When interstitial F near the interface of amorphous Al2O3 on amorphous InGaZn4O7 (7.0 Å into the amorphous InGaZn4O7 from interface 1, bonded to 1 In + 1 Zn at charge +1, bonded to 1 In + 1 Zn at charge -1) is calculated with HISS (remark: one site in one model; involves a charge at which the stack's own anions bond to each other; the same calculation in HSE06 missed its lab check), the Hubbard U of the defect level, U_eff, with q = 0 as the middle charge state is -0.93 eV.

When an O atom (bonded to 3 Ga; 3.93 Å from the defect) at interstitial H (charge -1; as H on metal; nearest metals Ga at 1.6 Å, Ga at 1.9 Å, Ga at 2.6 Å, Ga at 2.9 Å and Ga at 3.0 Å) in indium gallium oxide (amorphous, 1 In per 5 Ga) is calculated with DFT (r2SCAN) (remark: such values missed their lab check; a learned potential made the glass; usually not the lowest form at this charge), the ¹⁷O quadrupolar coupling constant C_Q is 5.67 MHz and the electric-field-gradient (EFG) asymmetry η is 0.23.

When a Fe interstitial defect in In4AsP3 (No. 215) (ordered compound, μ_i set to the pure elements) is calculated with hybrid DFT (HSE06) (remark: a lower state may be missing; a hybrid suits this metal reservoir poorly; not checked against measurements), the energy of defect formation with the Fermi level at the gap centre is 1.16 eV, the most stable charge state with the Fermi level at midgap is 2 e, the formation energy at the VBM for charge state +2 is 0.01 eV and the formation energy at the VBM for charge state +1 is 0.66 eV.

We ran harmonic transition-state theory on RPBE//rev-vdW-DF2 on the reaction Ti(CH3)2Cp2* → Ti(CH2)(CH3)Cp2* + H* on Si-terminated C54-TiSi2(111) precovered with 3.9 N(CH3)2 per nm² (A = 1.82 nm²) (remark: the barrier may be too high, as the path starts above the reactants' lowest state; the layer rearranges into a higher form than its reference, and a lower one may exist; the search may have missed a lower arrangement of the layer; only an estimate, as no saddle converged; may be too fast, as any rise to the separated fragments isn't counted; the reactant is unbound in this method, so this means little) and found that its base-10 logarithm of the forward reaction rate constant in s⁻¹ at 200 °C is -30.3, its base-10 logarithm of the forward reaction rate constant in s⁻¹ at 300 °C is -23.1 and its base-10 logarithm of the forward reaction rate constant in s⁻¹ at 400 °C is -18.0.

When Ag on Zn's site next to Li on Zn's site in wurtzite ZnO (P63mc) (charge 0, spin 1, about Cs symmetry, nucleus: Zn with 4 O at 1.95 to 2.01 Å, 3.26 Å from the atom with the most spin) is calculated with DD-PBE0 on HSE06 geometries (remark: the isotropic part lacks core polarization), the isotropic hyperfine coupling constant of ⁶⁷Zn is -5.19 MHz and the axial component (A∥ − A_iso)/2 of the ⁶⁷Zn hyperfine tensor is 0.60 MHz.

When C on Ga's site with added H near the interface of Al2O3 on GaN(0001) (5.9 Å deep in GaN, interface 1, Ga-face (0001) GaN/Al2O3) is calculated with DFT (r2SCAN) (remark: one site in one model; the passivant doesn't stay bonded at the defect; this method missed its lab check), the N–H separation at charge state +2 is 1.008 Å, the harmonic wavenumber of the N-H stretching vibration for charge state +2 is 3580 cm-1, the anharmonic N-H stretch vibration wavenumber, q = +2 is 3422 cm-1, the harmonic ν̃(N–D) for defect charge +2 is 2616 cm-1 and the anharmonic N-D stretch wavenumber at charge state +2 is 2531 cm-1.

When a surface O atom (bonded to 2 Hf, and to Si of the adsorbate; 0.1 Å above the adsorbate-free surface's top heavy atom) beside reacted Si(OEt)4 (split into C6H15O3Si (on Hf and O) and C2H5O (on Hf)) on bare monoclinic HfO2(001) (coverage 0.95 per nm²) is calculated with r2SCAN on r2SCAN+rVV10 geometries (remark: the surface is metastable, as it has a lower form; other products may be lower), the ground-state Bader charge of O is -1.51 e and the q_Bader(O) with the core hole (hole charge included) is -0.86 e.

When CH3CH(CH3)NC(CH)NCH(CH3)CH3 adsorbed on Co/Si-terminated CoSi2(110) is calculated with rev-vdW-DF2, the q_Bader(ads) is -2.22 e, the adsorption-induced work function shift Δφ for a surface area of 1.62 nm² per adsorbate is -0.87 eV and the largest harmonic frequency of the adsorbed species is 3026 cm-1.

We ran r2SCAN+rVV10 on magnesium and hafnium co-doped GaN, hexagonal BN-like polymorph with planarity enforced, 16.7% and 16.7% of cation sites respectively (lattice-matched in plane to wurtzite (0001), biaxially strained by 0%, one SQS supercell (Ga32Mg8Hf8N48)) (remark: not checked against measurements) and found that its ΔE vs. wurtzite film is 344.3 meV per formula unit.

We ran DD-r2SCAN on a complex of a substitutional Al impurity at the Si site and a F interstitial defect in alpha-quartz SiO2 (No. 154) (total magnetic moment 0 μB for q = 0 and 1 μB for q = -1) (remark: the same atoms are lower as another defect; a lower electronic state was found; one vibration describes it poorly; such values missed their lab check) and found that its Huang–Rhys S of the final charge state 0 after a vertical transition at the geometry of charge state -1 is 65, its ħω_eff, charge state q = 0, along the 0/-1 configuration coordinate is 60 meV, its Huang–Rhys S of the final charge state -1 after a vertical transition at the geometry of charge state 0 is 110 and its ħω_eff, charge state q = -1, along the 0/-1 configuration coordinate is 48 meV.

We ran LAK ΔSCF on r2SCAN geometries on an O atom (of a hydroxyl; neighbours Zn at 1.99 Å (which has 4 O), In at 2.27 Å (6 O), In at 2.36 Å (6 O); H at 0.967 Å; 0.97 Å from the defect) at interstitial H (charge +1; as a hydroxyl; nearest metals Zn at 2.4 Å, In at 2.6 Å, In at 2.7 Å, Zn at 2.9 Å and Zn at 3.0 Å) in amorphous 1:1:2 indium-gallium-zinc oxide (remark: a learned potential made the glass; without the cell's charged background, about 0.2 eV higher per unit of positive charge) and found that its O 1s core-level binding energy shift relative to the O average in the defect-free film is 1.93 eV.

When the etch step (*Ge)2(*SiH)Ge• + FNO(g) → (*Ge)2(*SiH)GeF + NO(g) (the dangling bond taking F from FNO) on H-covered Si0.5Ge0.5(100) surface (2×1, 1 H on each dimer atom) (in-plane cell area of 1.22 nm²) is calculated with r2SCAN+rVV10 (remark: one random arrangement of the alloy), the Ge–F distance of the newly created bond at the product geometry is 1.77 Å.

We ran r2SCAN+rVV10 on Nb_5 cluster on TiN(111) with O at 100% of the next-layer N sites (minimum-energy configuration found, non-reacted with the surface) (remark: this method missed its lab check; a larger cell may hold a lower, longer shape; rests on an intact structure that is metastable against reacting with the surface; an idealized termination) and found that its detachment energy of one atom to an isolated adatom is -0.11 eV.

When an O atom (bonded to 2 In and 1 Ga at 1.81 to 2.23 Å) in indium gallium oxide (amorphous, 1 In per 1 Ga) (pristine, quenched model 8) is calculated with DFT (r2SCAN) (remark: such values missed their lab check; a learned potential made the glass), the ¹⁷O quadrupolar coupling constant C_Q is 4.08 MHz and the electric-field-gradient (EFG) asymmetry η is 0.22.

When an O atom (bonded to 1 In and 2 Ga; to 2 In and 2 Ga without the defect; 3.16 Å from the defect) at an O vacancy with one H 2.3 Å away (charge -1; as H on metal; the missing O was bonded to 3 In and 1 Ga; the metals nearest to the vacant site are Ga at 1.8 Å, In at 2.1 Å, In at 2.3 Å, In at 2.7 Å and Zn at 3.0 Å) in amorphous 3:1:2 indium-gallium-zinc oxide is calculated with LAK on r2SCAN geometries (remark: such values missed their lab check; a learned potential made the glass; the structure isn't a minimum in HSE06; it may ionize in a larger cell; metals trap two of the electrons, and in HSE06 such forms are almost never as stable as charge +1), the ¹⁷O quadrupolar coupling constant C_Q is 3.45 MHz.

When the band of the O-H stretch of OH bonded to Ga (one mode per cell) at the reacting site before the step O-H* + O-AlMe2* → (O)2AlMe* + CH4 (earlier: AlMe3 monomer binds at O-H and loses Me as CH4) on a-InGaZnO4 with 6.9 surface OH sites per nm² (simulation cell of 1.2 nm²) is calculated with r2SCAN+rVV10 (remark: such values missed their lab check in r2SCAN+rVV10; one small patch, and a learned potential made the glass; noisy force constants), the harmonic frequency is 3801 cm-1, the ν_anh (Morse estimate) is 3615 cm-1 and the harmonic frequency of the deuterated isotopologue (D replacing H) is 2768 cm-1.